First-principles data

[ωB97M-V//r²SCAN+rVV10] HF bound to hydroxylated monoclinic HfO2(-111), areal OH densities: terminal 2.3/nm², bridging 2.3/nm², coverage 0.76 per nm², reacted: split into F (on Hf) and H (on O), 1 F-H bond opened (remark: not checked against measurements; other products may be lower): adsorption energy of the reacted state relative to the gas-phase molecule (negative if exothermic) = -1.82 eV
[rev-vdW-DF2//r²SCAN+rVV10] am-Al2O3 with 7.2 F per nm² of surface, reaction Al(NH3)2* + 3 F* → Al vacancy + AlF3(NH3)2(g) at a top Al atom (originally bonded to 2 O and 2 F), A = 1.11 nm² per surface cell (remark: not checked against measurements; a state may be metastable; one patch of a glass that a learned potential made; the surface is metastable, as it has a lower form): energy required for desorption of the etch product = 2.60 eV
[r²SCAN] diamond-cubic germanium, silicon–nitrogen defect pair (SiGe–NGe), at the measured lattice, charge +1, C3v symmetry, local vibrational mode: the 2nd highest of 4, shared by the defect's N and Si, 2-fold degenerate: ²⁸Si→³⁰Si isotope shift of the harmonic frequency for the defect's Si atom = -6.3 cm^-1, harmonic wavenumber shift Δν for ¹⁵N-for-¹⁴N substitution at the defect's nitrogen atom = -5.5 cm^-1
[B2GP-PLYP-D3(BJ)//ωB97X-D3(BJ)] gas-phase dissociation GeH2(tBu) → GeH(tBu) + H (remark: not checked against measurements): bond strength (BDE, 0 K) = 2.38 eV
[rev-vdW-DF2] SiH2Cl2 adsorbed on Si-terminated ZrSi2(021) (axes c < a < b) (remark: this method missed its lab check on binding energies): ΔG_ads (harmonic approximation, 200 °C, 10 Pa) = 0.74 eV, ΔG_ads (harmonic approximation, 300 °C, 10 Pa) = 0.98 eV, ΔG_ads (harmonic approximation, 400 °C, 10 Pa) = 1.21 eV
[RPBE//rev-vdW-DF2] reaction CH2CH* + O* → CH2C* + OH* on the Ru(0001) surface: activation barrier with respect to the separately adsorbed reactants = 1.29 eV
[LAK on r²SCAN geometries] a-InGaZnO (In:Ga:Zn = 1:3:6), Zn atom (bonded to 5 O; 3.30 Å from the defect) at an O vacancy holding two H (charge +2; as one H on metal and a hydroxyl; the missing O was bonded to 1 In, 1 Ga and 1 Zn; nearest metals Ga at 2.1 Å, Zn at 2.5 Å, In at 2.7 Å, Zn at 3.3 Å and Ga at 3.5 Å) (remark: such values missed their lab check; a learned potential made the glass): ⁶⁷Zn quadrupolar coupling constant C_Q = 22.7 MHz
[one-shot HSE06 on r²SCAN+rVV10 orbitals and geometries] free-standing (101) slab of tetragonal (P42/nmc) ZrO2 with 5 cation layers, top and bottom surfaces each with 3 NH3 added per 45 Å², Miller indices of the 3.6 × 3.6 × 5.2 Å cell (remark: not checked against measurements; it may have no barrier to the lower form; sensitive to the arrangement of H; only metastable; the k-mesh can miss a band edge): ionization energy averaged over both surfaces = 5.26 eV, electron affinity χ (two-surface average) = 0.66 eV, calculated band gap (counting any surface states) = 4.60 eV